Calculated properties

r2SCAN0 gives BaThP₂O₈ in C2/c a formation energy of -3.30 eV/atom. r2SCAN meta-GGA gives RuSi2 in Cmce a shear modulus of 123 GPa and a Young's modulus of 306 GPa. r2SCAN+rVV10 gives ZrCoBi in F-43m a shear modulus of 72 GPa and a Young's modulus of 184 GPa. HSE06 hybrid DFT predicts that ZrSrGeO₅ in C2/c has a bulk modulus in HSE06 of 107 GPa, a shear modulus in HSE06 of 53 GPa and a Young's modulus in HSE06 of 136 GPa.